Simulation summary

[DFT-r2SCAN] β-H2CoO2, +1.6% biaxial strain parallel to (0001): spin polarisation near the Fermi level = -100 %, largest spin moment on one atom = 2.654 μB
[rSCAN] CoNiGeSi (space group P4mm, No. 99), in the PtNiGeSi lattice (remark: doubtful): spin polarisation near the Fermi level = -40.47 %
[DFT-PBEsol] CoSnF6 (space group Fm-3m): spin polarisation near the Fermi level = -100 %, largest spin moment on one atom = 2.525 μB
[DFT-PBEsol] HfRu2NbO8 (space group P2/m) (remark: doubtful): spin polarisation near the Fermi level = -10.99 %, largest spin moment on one atom = 0.221 μB
[DFT-PBE] CuCoAl2 (space group P4/mmm, No. 123), in the TiCoAl2 lattice (remark: doubtful): spin polarisation near the Fermi level = -2.08 %, largest spin moment on one atom = 0.242 μB
[revPBE] SrRu2GeO6 (space group P4/mmm), at 2 GPa: spin polarisation near the Fermi level = -2.65 %
[DFT (LDA)] W3VS8 (space group P-6m2, No. 187) (remark: doubtful: the run may have ended in a false, metastable or unconverged electronic or spin state): spin polarisation near the Fermi level = -3.36 %
[DFT-PBE] VSi (space group F-43m, No. 216) (remark: doubtful): spin polarisation near the Fermi level = 44.37 %
[vdW-DF-cx] VNbS4 (space group P-6m2, No. 187) (remark: doubtful): spin polarisation near the Fermi level = -16.28 %
[r2SCAN+rVV10] Fe2Co3Ag3 (space group P4mm, No. 99), uniaxial [001] strain of -0.75% (remark: doubtful): spin polarisation near the Fermi level = -66.74 %
[DFT-PBE] VN (space group Fm-3m, No. 225), in the NbN lattice (remark: doubtful): spin polarisation near the Fermi level = 57.60 %
[DFT-PBEsol] GdFe2Ge2 (space group I4/mmm, No. 139) (remark: doubtful: the run may have ended in a false, metastable or unconverged electronic or spin state): spin polarisation near the Fermi level = 33.12 %
[DFT-PBE] Ba2VRuO6 (space group P4/mmm, No. 123) (remark: doubtful): spin polarisation near the Fermi level = -3.77 %
[DFT-PBE] CrWCN (space group R3m, No. 160) (remark: doubtful): spin polarisation near the Fermi level = -75.19 %
[DFT (LDA)] VMn2Al (space group Pm-3m, No. 221) (remark: doubtful: the average over energy may be far from the value at the Fermi level itself, and can even change the other way): spin polarisation near the Fermi level = -62.43 %
[DFT-PBEsol] Cu2ZnSnO4 (space group P-3m1, No. 164): spin polarisation near the Fermi level = -42.91 %, largest spin moment on one atom = 0.170 μB